1. In4SeS2 (space group R-3m): r2SCAN+SOC (remark: doubtful) density of states within about 0.2 eV of the Fermi energy 0.369 states/eV per atom
2. CoSn (space group Pm-3m, No. 221): M06-SX density of states within about 0.2 eV of the Fermi energy 0.243 states/eV per atom, spin polarization near the Fermi level 13.29 %, largest atomic spin magnetic moment 1.465 μ_B
3. AlB2 (space group P6/mmm, No. 191), +3% [11-20] uniaxial strain, lateral dimensions fixed: r²SCAN density of states within about 0.2 eV of the Fermi energy 0.116 states/eV per atom, E_strain 13.68 meV/atom, uniaxial stress σ (positive in tension) 16.77 GPa
4. Ta3Pd (space group Pm-3n, No. 223): GGA-PBEsol density of states within about 0.2 eV of the Fermi energy 1.054 states/eV per atom, G_VRH 94.93 GPa, E_Hill 249.4 GPa, elastic tensor component C11 432.7 GPa, elastic tensor component C12 118.8 GPa, elastic tensor component C44 66.98 GPa
5. ZrRh4Ga3 (space group R-3m, No. 166), biaxially strained by +2% in the (0001) plane, cell otherwise fixed: r²SCAN density of states within about 0.2 eV of the Fermi energy 0.580 states/eV per atom, ⟨σ∥⟩ (tension positive) 8.051 GPa
6. Sc2TiIn (space group P4/mmm, No. 123), lattice fixed to that of Sc2ZrIn: MS0 density of states within about 0.2 eV of the Fermi energy 1.072 states/eV per atom, Fermi-surface average of vF 2.873 10⁵ m/s
7. Lu5Se4O (space group I4/mmm, No. 139): WC density of states within about 0.2 eV of the Fermi energy 0.394 states/eV per atom
8. NbRe2Se2Te4 (space group P3m1, No. 156): r²SCAN density of states within about 0.2 eV of the Fermi energy 0.529 states/eV per atom, spin polarization near the Fermi level 17.20 %, largest atomic spin magnetic moment 0.883 μ_B
9. RuSe2 (space group P-3m1): optB88-vdW density of states within about 0.2 eV of the Fermi energy 1.401 states/eV per atom, Fermi-surface average of vF 2.481 10⁵ m/s, G_VRH 19.95 GPa, E_Hill 53.63 GPa, energy relative to the pyrite phase 244.3 meV/atom, ν (Hill average) 0.344
10. TaRuCu4 (space group F-43m): SCAN+rVV10 density of states within about 0.2 eV of the Fermi energy 0.566 states/eV per atom
11. ordered ZnGa1.5Al0.5In (space group Immm, No. 71): r²SCAN density of states within about 0.2 eV of the Fermi energy 0.315 states/eV per atom
12. Nb3Zr2W3 (space group Immm, No. 71), lattice fixed to that of Nb3V2W3: HISS density of states within about 0.2 eV of the Fermi energy 0.676 states/eV per atom
13. ZrAgSn (space group I4/mmm, No. 139): OFR2 density of states within about 0.2 eV of the Fermi energy 0.320 states/eV per atom
14. Mg7Sn (space group Fm-3m, No. 225), +1% (001) biaxial strain: GGA-PBEsol density of states within about 0.2 eV of the Fermi energy 0.395 states/eV per atom, E_strain 1.030 meV/atom, ⟨σ∥⟩ (tension positive) 0.649 GPa
15. InAl2P2Bi (space group Imm2): LDA density of states within about 0.2 eV of the Fermi energy 0.031 states/eV per atom
16. Ba2AuAg3Ge4 (space group P-4m2, No. 115), at 1.5 GPa: rev-vdW-DF2 density of states within about 0.2 eV of the Fermi energy 0.494 states/eV per atom
17. Y3O (space group P6322): r²SCAN density of states within about 0.2 eV of the Fermi energy 1.199 states/eV per atom, G_VRH 38.17 GPa, E_Hill 96.22 GPa, elastic tensor component C11 117.2 GPa, elastic tensor component C12 49.07 GPa, elastic tensor component C13 35.71 GPa
18. Hf2Co3Ni4 (space group C2/m, No. 12), -2.4% (010) biaxial strain: OFR2 density of states within about 0.2 eV of the Fermi energy 0.848 states/eV per atom, spin polarization near the Fermi level -27.03 %, largest atomic spin magnetic moment 1.205 μ_B
19. TiNb2Ru4Al (space group R-3m), +1% biaxial strain in the (0001) plane: HSE06 density of states within about 0.2 eV of the Fermi energy 0.217 states/eV per atom, E_strain 4.064 meV/atom, ⟨σ∥⟩ (tension positive) 4.407 GPa
20. Ba3LaAu4 (space group P4/mmm, No. 123): OFR2 density of states within about 0.2 eV of the Fermi energy 0.866 states/eV per atom
21. B2 TiPd, at 5 GPa: HSE06 density of states within about 0.2 eV of the Fermi energy 0.876 states/eV per atom, Fermi-surface average of vF 5.473 10⁵ m/s
22. ordered In0.75Ga0.25Sb (space group P4/mmm, No. 123): r²SCAN (remark: doubtful) density of states within about 0.2 eV of the Fermi energy 0.598 states/eV per atom
23. 3R-TaSe2, at 2 GPa: SCAN density of states within about 0.2 eV of the Fermi energy 0.758 states/eV per atom, Fermi-surface average of vF 2.846 10⁵ m/s
24. delafossite RhPdO2, uniaxial [0001] strain of -2.4%: LAK density of states within about 0.2 eV of the Fermi energy 0.140 states/eV per atom
25. MoRuCoSi3 (space group Pmm2, No. 25): HSEsol density of states within about 0.2 eV of the Fermi energy 0.307 states/eV per atom
26. Fe3Al (space group I4/mmm), no spin: r²SCAN density of states within about 0.2 eV of the Fermi energy 1.884 states/eV per atom
27. Ni3Ag2In (space group C2): SCAN density of states within about 0.2 eV of the Fermi energy 0.811 states/eV per atom
28. Sr2HfNbSe6 (space group P4/mmm, No. 123): optB88-vdW density of states within about 0.2 eV of the Fermi energy 0.301 states/eV per atom
29. ordered Ba0.5Sr0.5Sn2 (space group P2/m, No. 10): LDA density of states within about 0.2 eV of the Fermi energy 0.106 states/eV per atom
30. Hf2Co6B (space group Fm-3m, No. 225), biaxially strained by +1.5% in the (001) plane, cell otherwise fixed: SCAN density of states within about 0.2 eV of the Fermi energy 0.264 states/eV per atom, spin polarization near the Fermi level -85.15 %, largest atomic spin magnetic moment 0.815 μ_B
31. Al (space group Fm-3m), +3.38% shear strain between [001] and [110]: GGA-PBEsol density of states within about 0.2 eV of the Fermi energy 0.385 states/eV per atom, Fermi-surface average of vF 14.72 10⁵ m/s, E_strain 3.071 meV/atom, tangential stress 2.060 GPa
32. Co2Pd2Cu3 (space group Imm2, No. 44), uniaxial [100] strain of +1%: r²SCAN density of states within about 0.2 eV of the Fermi energy 0.645 states/eV per atom, spin polarization near the Fermi level -54.71 %, largest atomic spin magnetic moment 2.164 μ_B, E_strain 0.211 meV/atom, uniaxial stress σ (positive in tension) 0.795 GPa